## Mn3Sn in P63/mmc, (10-10) surface, 4.6 Å film
DFT (PBEsol) results
remark: doubtful
average distance from each atom to its closest neighbor: 2.392 Å
vertical distance between the film's topmost and bottommost nuclei: 3.576 Å
shortest interatomic distance d_min: 2.304 Å

## MgLaNO in Pca2_1, orthorhombic, (100) facet, t_film = 8.5 Å
HSE06 hybrid DFT results
average distance from each atom to its closest neighbor: 2.082 Å
vertical distance between the film's topmost and bottommost nuclei: 7.030 Å
shortest interatomic distance d_min: 1.900 Å

## MgZn2-type Mg2Eu, (10-10) facet, t_film = 10.8 Å
DFT (PBEsol) results
average distance from each atom to its closest neighbor: 3.225 Å
vertical distance between the film's topmost and bottommost nuclei: 9.009 Å
shortest interatomic distance d_min: 3.044 Å

## Ag2GaS3 in Cc, monoclinic, (010) facet, t_film = 6.0 Å
r2SCAN meta-GGA results
average distance from each atom to its closest neighbor: 2.306 Å
vertical distance between the film's topmost and bottommost nuclei: 4.555 Å
shortest interatomic distance d_min: 2.202 Å

## CoAl3 in P42/mnm, (100) surface, 15.5 Å film
r2SCAN meta-GGA results
average distance from each atom to its closest neighbor: 2.349 Å
vertical distance between the film's topmost and bottommost nuclei: 14.04 Å
shortest interatomic distance d_min: 2.302 Å

## Hg2ZnO3 in Cmc21, (100) surface, 5.3 Å film
r2SCAN meta-GGA results
average distance from each atom to its closest neighbor: 1.961 Å
vertical distance between the film's topmost and bottommost nuclei: 3.229 Å
shortest interatomic distance d_min: 1.863 Å

## CsSnS3, thin (110)-oriented layer, approximately 7 Å thick, with O on the outermost S sites
DFT (PBEsol) results
average distance from each atom to its closest neighbor: 2.380 Å
vertical height h between the lowest and highest atoms: 4.950 Å
substituent–host nearest-neighbor distance in the film: 2.016 Å

## Pd3Ge in Pnma, orthorhombic, (010) facet, t_film = 11.6 Å
r2SCAN meta-GGA results
average distance from each atom to its closest neighbor: 2.414 Å
vertical distance between the film's topmost and bottommost nuclei: 10.62 Å
shortest interatomic distance d_min: 2.387 Å

## V2MoPd in P4/mmm, tetragonal, (110) facet, t_film = 8.7 Å
r2SCAN meta-GGA results
average distance from each atom to its closest neighbor: 2.510 Å
vertical distance between the film's topmost and bottommost nuclei: 6.419 Å
shortest interatomic distance d_min: 2.474 Å

## V5Pt4Ni in P4/mmm, (101) surface, 7.9 Å film
r2SCAN meta-GGA results
average distance from each atom to its closest neighbor: 2.514 Å
vertical distance between the film's topmost and bottommost nuclei: 7.432 Å
shortest interatomic distance d_min: 2.288 Å

## Y2NiGe6 in Amm2, orthorhombic, (010) facet, t_film = 7.9 Å
r2SCAN meta-GGA results
average distance from each atom to its closest neighbor: 2.524 Å
vertical distance between the film's topmost and bottommost nuclei: 6.888 Å
shortest interatomic distance d_min: 2.279 Å

## Nb8Co in I4/mmm, tetragonal, (100) facet, t_film = 9.6 Å
DFT (PBEsol) results
average distance from each atom to its closest neighbor: 2.655 Å
vertical distance between the film's topmost and bottommost nuclei: 7.825 Å
shortest interatomic distance d_min: 2.477 Å